Compound & Space group & Method & Remark & net magnetization [μ_B/atom] \\
\hline
Rb$_{3}$GaF$_{6}$ & Fm$\bar{3}$m, #225 & DFT (r2SCAN) & - & 0.00 \\
YCuZn & Imm2, #44 & DFT (r2SCAN) & - & 0.00 \\
Na$_{4}$LiMg$_{2}$AlF$_{12}$ & P2$_{1}$, #4 & DFT (r2SCAN) & - & 0.00 \\
KYTe$_{2}$ & R$\bar{3}$m, #166 & hybrid DFT (HSE06) & - & 0.00 \\
LaFe$_{2}$Ge$_{2}$ & I4/mmm, #139 & DFT (LDA) & - & 0.00 \\
TiTa$_{2}$C$_{2}$ & R$\bar{3}$m, #166 & DFT (r2SCAN) & - & 0.00 \\
Li$_{11}$Si$_{6}$As$_{5}$Te$_{22}$ & P1, #1 & r2SCAN+rVV10 & - & 0.00 \\
NdPt$_{3}$BeB & P$\bar{6}$m2, #187 & r2SCAN+rVV10 & 4f moments left out & 0.00 \\
Os$_{2}$MoAl & Fm$\bar{3}$m, #225 & DFT (r2SCAN) & - & 0.00 \\
ZrTi$_{3}$H$_{4}$ & Cmmm, #65 & DFT (r2SCAN) & the magnetic order is undecided & 0.01 \\
NaLiZnTe$_{2}$ & I$\bar{4}$m2, #119 & r2SCAN+rVV10 & - & 0.00 \\
Pd$_{2}$PbBi & P$\bar{6}$m2, #187 & DFT (r2SCAN) & - & 0.00 \\
Ba6AuInN2 & #187 & DFT (r2SCAN) & - & 0.00 \\
YRu$_{3}$Si$_{2}$ & P6/mmm, #191 & DFT (r2SCAN) & the magnetic order is undecided & 0.15 \\
MgAuGa$_{4}$ & I4/mcm, #140 & DFT (r2SCAN) & - & 0.00 \\
La2O2(CO3) & Cmcm & r2SCAN+D4 & - & 0.00 \\
Rb$_{2}$SbCl$_{2}$F$_{3}$ & Cmc2$_{1}$, #36 & DFT (r2SCAN) & - & 0.00 \\
Ca$_{3}$Au$_{5}$P$_{4}$ & R$\bar{3}$m, #166 & r2SCAN+rVV10 & - & 0.00 \\
CaMg$_{2}$P$_{2}$ & P$\bar{3}$m1, #164 & DFT (r2SCAN) & - & 0.00 \\
Ti$_{2}$Ru & I4/mmm, #139 & DFT (r2SCAN) & - & 0.00 \\
tantalum monophosphide & P$\bar{6}$m2, #187 & DFT (r2SCAN) & - & 0.00 \\
Cs$_{2}$SnI$_{2}$Cl$_{2}$ & Fmm2, #42 & r2SCAN+rVV10 & - & 0.00 \\
SrZrN$_{2}$ & R$\bar{3}$m, #166 & r2SCAN+rVV10 & - & 0.00 \\
vanadium tetraphosphide & C2/c, #15 & DFT (PBEsol) & - & 0.00 \\
tetragonal zircon bismuth orthovanadate & - & r2SCAN+rVV10 & - & 0.00 \\
Cd$_{3}$MnSe$_{4}$ & P3m1, #156 & r2SCAN+rVV10 & - & 0.00 \\
CsBaAs & F$\bar{4}$3m, #216 & r2SCAN+rVV10 & - & 0.00 \\
B32 LiZn & - & DFT (r2SCAN) & - & 0.00 \\
pyrite-type magnesium dioxide & - & r2SCAN+rVV10 & - & 0.00 \\
La3TlN & Pm-3m & DFT (PBEsol) & - & 0.00 \\
Na2AgP & Cmcm & DFT (r2SCAN) & - & 0.00 \\
LaTcOsGe$_{2}$ & I$\bar{4}$m2, #119 & r2SCAN+rVV10 & the magnetic order is undecided & 0.06 \\